Computed values

Within r²SCAN, RhHfY (space group #62) is found to have a NN Hf–Rh separation of 2.57 angstrom and a NN Y–Rh separation of 2.83 angstrom. AgS4 (space group C2/m) was studied in r2SCAN+rVV10, where its unscreened Drude plasma energy equals 2.43 eV, its lowest principal unscreened plasma frequency equals 0.57 eV, its lowest plasmon energy ħω_pl equals 19.90 eV, its interband absorption edge equals 1.35 eV, its percentage of solar radiation absorbed by an opaque slab equals 69 % and its light transmittance τv of a 10 nm layer equals 63 %. Within r²SCAN, Na2ScPuO6 (space group R-3) is found to have a NN Pu–O separation of 1.99 angstrom, a NN Sc–O separation of 2.10 angstrom and a NN Na–O separation of 2.36 angstrom. Within r2SCAN+rVV10, InRhCa2 (space group #8) is found to have a ħω_p of 3.71 eV, a Fermi velocity vF (rms) of 4.84 ×10⁵ m/s, a figure of merit ρ0λ of 18.6 ×10⁻¹⁶ Ω m², a lowest Drude plasma frequency of 2.43 eV, a maximum plasma frequency of 4.48 eV and a resistivity scaling figure of merit ρλ for the best axis of 14.3 ×10⁻¹⁶ Ω m². RhV3Te8 (space group C2/m) was studied in r2SCAN+rVV10, where its Fermi-level DOS including spin-orbit effects equals 0.38 per eV per atom. Within r²SCAN, LiSeH (space group #40) is found to have an electron band mass of 0.47 mₑ. Within r²SCAN, SrHf4As6O24 (space group #148) is found to have a mean Bader effective charge QB of Sr of 1.73 e, a mean Bader effective charge QB of Hf of 2.83 e, a mean Bader effective charge QB of As of 2.93 e and a mean Bader effective charge QB of O of -1.28 e. Hf3Nb3Al2 (space group Pmmm) was studied in r²SCAN, where its mean Bader effective charge QB of Hf equals 0.73 e, its mean Bader effective charge QB of Nb equals -0.26 e and its mean Bader effective charge QB of Al equals -0.71 e.